| crystal | space group | functional | result |
|---|---|---|---|
| CoF4Fr | P-1 | r²SCAN+U | hole eff. mass (c direction) 18 mₑ |
| S3ScY | Pnma | DFT-r2SCAN | hole effective mass along the b axis 0.29 mₑ; hole eff. mass (c direction) 1.4 mₑ; a-axis hole effective mass 2.0 mₑ |
| F6FeGe2 | C2/c | r²SCAN+U+rVV10 | m* of holes at 3° from the c-axis 16 mₑ |
| K3O6PrSb2 | P-3m1 | DFT-r2SCAN | hole effective mass in the ab plane 1.4 mₑ; hole eff. mass (c direction) 2.0 mₑ |
| Al2GaO6V | R3 | r²SCAN+U | hole effective mass in the ab plane 6.7 mₑ; hole eff. mass (c direction) 38 mₑ |
| C8H18N10S2 | P-1 | r²SCAN+rVV10 | effective mass of holes at 12° to the bc-plane normal 8.9 mₑ; mh* (13° from b) 31 mₑ |
| C8H6ClNO | P21/c | r²SCAN+rVV10 | mh at 2° to [100] 1.6 mₑ; hole effective mass at 2° from the c* axis 18 mₑ |
| C2H6KN4O4P | Fdd2 | r²SCAN+rVV10 | hole eff. mass (c direction) 17 mₑ; a-axis hole effective mass 18 mₑ; hole effective mass along the b axis 21 mₑ |
| BiC2CsO6 | C2/c | DFT-r2SCAN | hole mass 18° off [10−1] 6.8 mₑ; hole mass 4° off [101] 12 mₑ; hole effective mass along the b axis 25 mₑ |
| Cs4Rb2BiAs | P-6m2 | r²SCAN+rVV10 | hole effective mass in the ab plane 1.8 mₑ; hole eff. mass (c direction) 1.9 mₑ |
| O5PdPm2Ra | P4/mbm | DFT-r2SCAN | hole effective mass in the ab plane 4.6 mₑ; hole eff. mass (c direction) 3.3 mₑ |
| CaGeBr4 | C2 | r²SCAN+rVV10 | hole mass 19° off [10−1] 0.84 mₑ; hole effective mass along the b axis 1.2 mₑ; hole mass 22° off [101] 2.8 mₑ |
| C16H18N2O3 | P21 | r²SCAN+rVV10 | [101] hole mass 8.4 mₑ; hole effective mass along the b axis 14 mₑ |
| AmOS | Cmce | DFT-r2SCAN | hole eff. mass (c direction) 5.1 mₑ; hole effective mass along the b axis 8.8 mₑ; a-axis hole effective mass 17 mₑ |
| Er3S6Sm | P21/m | DFT-r2SCAN | hole mass 2° off [10−1] 0.34 mₑ; hole effective mass along the b axis 1.6 mₑ; hole mass 4° off [101] 2.0 mₑ |
| NaSm3Ti2Sb2O14 | C2/m | DFT-r2SCAN | hole effective mass along the b axis 1.1 mₑ; hole effective mass at 20° from the c* axis 1.1 mₑ; [10−1] hole mass 44 mₑ |
| Ca2O4Pd | Pbam | DFT-r2SCAN | hole effective mass along the b axis 1.6 mₑ; hole eff. mass (c direction) 2.3 mₑ; a-axis hole effective mass 2.6 mₑ |
| cesium neodymium tetraphosphate | P21 | DFT-r2SCAN | hole effective mass along the b axis 9.0 mₑ; mh at 3° to [100] 22 mₑ |
| Br8H2KTc | P-1 | r²SCAN+rVV10 | mh at 18° to [100] 3.7 mₑ; hole mass 19° off [1−10] 8.1 mₑ |
| C12H18BBrN3P | P-1 | r²SCAN+rVV10 | mh at 4° to [100] 19 mₑ |
| O8PuTh3 | R-3m | DFT-r2SCAN | hole effective mass in the ab plane 12 mₑ |
| BrIPdTe | P-1 | r²SCAN+rVV10 | hole mass 27° off [11−1] 0.45 mₑ; hole mass 14° off [1−11] 1.8 mₑ; hole mass 15° off [1−1−1] 4.2 mₑ |
| Al7InN8 | Cm | DFT-r2SCAN | mh at 3° to [100] 1.9 mₑ; hole effective mass along the b axis 2.6 mₑ; hole effective mass at 3° from the c* axis 3.2 mₑ |
| Cl9K3MgMn2 | P-3m1 | r²SCAN+U+rVV10 | hole effective mass in the ab plane 3.6 mₑ; hole eff. mass (c direction) 18 mₑ |